the aqueous conversion of [Pb(HPO4)(H2O)4] (roughly square pyramidal, singlet, ligand bound by 1 phosphoryl O, protonated at phosphoryl O) to [Pb(HPO4)(H2O)3] (pyramidal, with the ion at the apex, singlet, ligand bound by 1 phosphoryl O, protonated at phosphoryl O), balanced by liquid water; ligand, in any protonation state: phosphate by LC-ωPBE-D3(BJ)/SMD//B3LYP-D4 with no outer waters (remark: not checked against measurements) -> standard Gibbs energy change at 25 °C -14.6 kJ/mol
aqueous conversion of [TiO(C2H6O2)(H2O)3]²⁺ (distorted octahedral, singlet, ligand bound by 2 alcohol OH, protonated at coordinated alcohol O ×2) to [Ti(C2H5O2)(OH)(H2O)4]²⁺ (octahedral, singlet, ligand bound by 1 alcohol O, protonated at alcohol O), balanced by liquid water; ligand, in any protonation state: ethylene glycol by ωB97M-V/SMD//B3LYP-D4 with no outer waters (remark: not checked against measurements) -> standard Gibbs energy change at 25 °C 9.3 kJ/mol